1. Sn3GeS2Se6 (P3m1), +0.8% biaxial strain in the (0001) plane: MACE-MPA-0+D3(BJ) (machine-learned potential) lowest Γ-point phonon frequency excluding acoustic modes (imaginary reported as negative) 15.00 1/cm
2. Cu5Bi (No. 12): PET-MAD-S 1.6 (machine-learned potential) bulk modulus B_0 97 GPa